Computed values

Ga vacancy near the interface between Al2SiO5 and GaN(0001), 6.1 Å inside GaN from its Ga-polar (0001) interface with Al2SiO5 (interface 1), bonded to 4 N / DFT-HSE06 (remark: one site in one model; this method missed its lab check) / transition level above valence band of GaN (0/-1) 1.31 eV / transition level below conduction band of GaN (0/-1) 1.90 eV / transition level above valence band of amorphous Al2SiO5 (0/-1) 2.09 eV / transition level below conduction band of amorphous Al2SiO5 (0/-1) 3.62 eV / transition level above valence band of GaN (-1/-2) 1.75 eV / transition level below conduction band of GaN (-1/-2) 1.46 eV
V_N near the interface of coherently strained Al0.25Ga0.75N on GaN(0001), 1.6 Å into the Al0.25Ga0.75N from interface 2, the N face, (000-1), of GaN against Al0.25Ga0.75N / TASK (remark: one site in one model; the same calculation in HSE06 missed its lab check) / transition level above valence band of GaN (+1/0) 2.72 eV / transition level above valence band of GaN (0/-1) 2.88 eV
interstitial O atom near the interface of Al2O3 with GaN(0001), 0.1 Å into the amorphous Al2O3 from interface 2, the N face, (000-1), of GaN against Al2O3, bonded to 3 Al at charge 0, bonded to 3 Al at charge -2 / DFT-r2SCAN (remark: one site in one model; a metastable level in HSE06; includes a wider rearrangement of the stack; the defect moves or rebonds away from this site; not converged with the cell's size; its depth differs with its charge; the same calculation in HSE06 missed its lab check) / transition level above valence band of GaN (0/-1) 1.04 eV / transition level above valence band of GaN (-1/-2) 0.62 eV
H_i near the Si3N4/GaN interfaces (polar faces of GaN), Ga-polar (0001) GaN/Si3N4 interface #1, site 3.7 Å into GaN, 1-fold coordinated to N at q = +1, 2-fold to Ga at q = -1 / TASK (remark: one site in one model; its depth differs with its charge; the same calculation in HSE06 missed its lab check) / transition level above valence band of GaN (+1/-1) 2.39 eV
O vacancy plus H close to the interface between SiO2 and a polar face of GaN, SiO2/GaN interface #1 (Ga-polar, (0001)), 2.5 Å on the amorphous SiO2 side / HISS (remark: one site in one model; a metastable level in HSE06; the passivant doesn't stay bonded at the defect; the same calculation in HSE06 missed its lab check) / transition level above valence band of GaN (+2/+1) 0.82 eV / transition level above valence band of GaN (+1/0) 3.54 eV / transition level above valence band of GaN (0/-1) 2.49 eV